Simulation summary

amorphous InGaZnO4 (cooled at 3 K/ps), O atom (bonded to 1 In and 2 Ga; 3.89 Å from the defect) at an O vacancy holding one H (charge -1; as H on metal; the missing O was bonded to 1 In, 1 Ga and 2 Zn; nearest metals Zn at 1.6 Å, Zn at 1.9 Å, Ga at 2.2 Å, In at 2.6 Å and Ga at 3.0 Å) by HSE06 on r²SCAN geometries (remark: such values missed their lab check; a learned potential made the glass; metals trap two of the electrons, and in HSE06 such forms are almost never as stable as charge +1) → oxygen-17 quadrupolar coupling C_Q 4.41 MHz
a-In–Ga–Zn–O with cation ratio In:Ga:Zn = 5:1:3, O atom (bonded to 4 In at 2.12 to 2.17 Å), quenched structure 4, no defects by r2SCAN meta-GGA (remark: such values missed their lab check; a learned potential made the glass) → oxygen-17 quadrupolar coupling C_Q -1.36 MHz, electric field gradient asymmetry parameter 0.11